DFT results

1. Ac3Sb2N [Pnma]: r²SCAN volumetric mass density 7.60 g/cm^3, ΔE vs. competing phases -23 meV/atom, cohesive energy Ec 4.87 eV per atom
2. GaZn2GeSiAs5 [C222_1]: DD-r²SCANH with spin-orbit coupling DD-r²SCANH Eg(min. direct) − Eg(fundamental) 0.00 eV